tetragonal ZnCa2Ge2O7 (space group P-42_1m, no. 113) / DFT (r2SCAN) / optical dielectric constant calculated with r2SCAN: 3.13